We ran r2SCAN on CoRu7 [Fm-3m] ((001)-plane biaxial strain: +1.6%, cell clamped out of plane) and found that its computed VBM–CBM gap is 0.00 eV. We ran HSE06 on CuFeNi6 [P4/mmm] and found that its computed VBM–CBM gap is 0.00 eV.